{"formula": "tetragonal AlCaNiSi2", "sg": "I-4m2", "case": "cell parameters taken from CaPdAlSi2", "xc": "DFT-PBEsol", "remark": "without LO-TO splitting", "top zone-centre optical mode [cm⁻¹]": 394}
{"formula": "MgNb2Ni3", "sg": "P4/mmm", "case": "+1.6% biaxial strain in the (001) plane", "xc": "DFT-r2SCAN", "remark": "without LO-TO splitting", "top zone-centre optical mode [cm⁻¹]": 289}